Computed values

Calculations on N on B's site next to interstitial H in h-BN (P63/mmc) (at the measured lattice, charge -2, spin 1/2, about C1 symmetry, nucleus: H with 1 N at 1.05 Å, part of the defect, 2.74 Å from the atom with the most spin) with PBEsol on HSE06 geometries yield a ¹H isotropic hyperfine coupling constant of 0.26 MHz, an electron–nuclear dipolar coupling A_dip of ¹H (A∥ = A_iso + 2A_dip) of 7.31 MHz and a Voronoi spin population of the atom of 0.021 electrons.